Computed values

We ran r2SCAN on a (10-10)-oriented surface of Hf₆P₂Pt in No. 189 (6.3 Å thin film) and found that its N(E) within ~0.2 eV of EF is 0.990 states/eV per atom.
When a (100)-oriented surface of Ge₂RhYZn in No. 119 (8.0 Å thin film) is calculated with r2SCAN, the N(E) within ~0.2 eV of EF is 0.432 states/eV per atom.
When Co3Ga in I4/mmm is calculated with r2SCAN+rVV10, the N(E) within ~0.2 eV of EF is 0.600 states/eV per atom, the mean Fermi velocity ⟨vF⟩ is 3.930 10⁵ m/s, the spin polarization near the Fermi level is -44.07 % and the max. atomic spin moment ms is 1.771 μ_B.
We ran vdW-DF3-opt1 on a (100)-oriented surface of Ge₂ScY₂ in No. 127 (10.9 Å thin film) and found that its N(E) within ~0.2 eV of EF is 0.936 states/eV per atom.
We ran HSE06 on a film, in (110) orientation, of NiV (~9 Å slab cut parallel to {100} of the cubic parent structure, with Pd occupying the outermost Ni sites) and found that its N(E) within ~0.2 eV of EF is 0.898 states/eV per atom.
We ran HSE12 on a (110)-oriented surface of Ru₂Ti₃ in No. 123 (4.3 Å thin film) and found that its N(E) within ~0.2 eV of EF is 0.469 states/eV per atom.
When a (110) film of Nb5Pd4As4 (about 7 Å thick, with Pt for the outermost Pd) is calculated with optB88-vdW, the N(E) within ~0.2 eV of EF is 0.532 states/eV per atom.
We ran r2SCAN on a film, in (100) orientation, of Co₂MoPt (≈7 Å thick, Co → Ni substitution at the outermost Co sites) and found that its N(E) within ~0.2 eV of EF is 0.923 states/eV per atom, its spin polarization near the Fermi level is -3.56 % and its max. atomic spin moment ms is 1.755 μ_B.
We ran PBEsol on a (001)-oriented surface of Al₆Ir₅ in No. 71 (19.0 Å thin film) and found that its N(E) within ~0.2 eV of EF is 0.297 states/eV per atom.
We ran PBEsol on a film, in (110) orientation, of PdTe₄Y₅ (ca. 13 Å thick, in the ordered crystal's own setting) and found that its N(E) within ~0.2 eV of EF is 0.772 states/eV per atom.
When a (10-11)-oriented surface of Mn₃Sn₂ in No. 166 (8.9 Å thin film) is calculated with PBEsol (remark: not the ground state; doubtful), the N(E) within ~0.2 eV of EF is 0.962 states/eV per atom.
We ran HSE06 on the (100) surface of URh2Ge2 in P4/nmm (4.1 Å film) (remark: not the ground state) and found that its N(E) within ~0.2 eV of EF is 0.250 states/eV per atom, its spin polarization near the Fermi level is 4.00 % and its max. atomic spin moment ms is 1.940 μ_B.
We ran vdW-DF2 on Ag₆Al in No. 12 and found that its N(E) within ~0.2 eV of EF is 0.272 states/eV per atom.
We ran HSE12 on a film, in (0001) orientation, of lithium (≈15 Å thick, Li → Ag substitution at the outermost Li sites) and found that its N(E) within ~0.2 eV of EF is 0.286 states/eV per atom.
When a (110)-oriented surface of N₂TaW in No. 36 (4.1 Å thin film) is calculated with BEEF-vdW, the N(E) within ~0.2 eV of EF is 0.623 states/eV per atom.
We ran r2SCAN on the (010) surface of HfSb2 in Pnnm (11.2 Å film) and found that its N(E) within ~0.2 eV of EF is 0.630 states/eV per atom.
When a film, in (111) orientation, of Al₂CY₆ (thickness ≈ 11 Å, indices referred to the ordered cell, Ga substituted for the outermost Al) is calculated with r2SCAN, the N(E) within ~0.2 eV of EF is 0.630 states/eV per atom.
When a (110)-oriented surface of Pd₃Ta₂ in No. 139 (6.0 Å thin film) is calculated with r2SCAN+SOC, the N(E) within ~0.2 eV of EF is 0.799 states/eV per atom.
We ran HSE06 on AuAgCu2 in Pmmm and found that its N(E) within ~0.2 eV of EF is 0.239 states/eV per atom and its mean Fermi velocity ⟨vF⟩ is 12.32 10⁵ m/s.
When a (001)-oriented surface of HfIn₆Zr₅ in No. 71 (19.8 Å thin film) is calculated with HISS, the N(E) within ~0.2 eV of EF is 0.514 states/eV per atom.
We ran r2SCAN on a (110)-oriented surface of Hf₅Mn₄Ru in No. 123 (4.4 Å thin film) and found that its N(E) within ~0.2 eV of EF is 0.908 states/eV per atom, its spin polarization near the Fermi level is -33.73 % and its max. atomic spin moment ms is 3.529 μ_B.
We ran vdW-DF3-opt1 on a (100)-oriented surface of AsCaFRu in No. 129 (8.1 Å thin film) and found that its N(E) within ~0.2 eV of EF is 0.378 states/eV per atom.
We ran PBEsol on a (110)-oriented surface of AgAl₃Cu in No. 107 (5.9 Å thin film) and found that its N(E) within ~0.2 eV of EF is 0.509 states/eV per atom.
We ran PBEsol on the (010) surface of Zr2VN3 in Immm (4.5 Å film) and found that its N(E) within ~0.2 eV of EF is 0.519 states/eV per atom, its spin polarization near the Fermi level is 22.81 % and its max. atomic spin moment ms is 0.987 μ_B.
We ran r2SCAN on a (10-11)-oriented surface of MgPSn in No. 166 (7.6 Å thin film) and found that its N(E) within ~0.2 eV of EF is 0.431 states/eV per atom.
We ran HSE12s on a (001)-oriented surface of Au₆Hf₂Ru in No. 12 (12.4 Å thin film) and found that its N(E) within ~0.2 eV of EF is 0.271 states/eV per atom.
We ran r2SCAN on a (010)-oriented surface of AsRhZr in No. 62 (7.8 Å thin film) and found that its N(E) within ~0.2 eV of EF is 0.531 states/eV per atom.
When the (0001) surface of Ti3W4 in R-3m (12.7 Å film) is calculated with WC, the N(E) within ~0.2 eV of EF is 0.975 states/eV per atom.
We ran PBEsol on a (110)-oriented surface of C₃Hf₂V in No. 139 (9.0 Å thin film) and found that its N(E) within ~0.2 eV of EF is 0.295 states/eV per atom.
When Ag₄AlAu in No. 65 is calculated with r2SCAN, the N(E) within ~0.2 eV of EF is 0.264 states/eV per atom.
When a (110)-oriented surface of CrTa₄W in No. 123 (6.7 Å thin film) is calculated with HSE06, the N(E) within ~0.2 eV of EF is 0.787 states/eV per atom.
When an atomically thin sheet of HfS₂Se₂Ta in No. 12 (2-layer-thick film) is calculated with HSE06+D3(BJ), the N(E) within ~0.2 eV of EF is 0.332 states/eV per atom.